Q: What does r2SCAN+rVV10 give for a substrate-free HfO2 film 8 cation layers thick, cut parallel to the (011) plane of the antipolar Pbca crystal (H2O adsorbed on both surfaces at 3 per 72 Å² each, indexed to lattice parameters 10.0, 5.2 and 5.0 Å) (remark: not checked against measurements)?
A: The mean cation q_Bader (cation layer 1 from the surface, two-face average) is 2.64 e, the mean cation q_Bader (cation layer 2 from the surface, two-face average) is 2.66 e, the mean cation q_Bader (cation layer 3 from the surface, two-face average) is 2.66 e and the mean cation q_Bader (cation layer 4 from the surface, two-face average) is 2.66 e.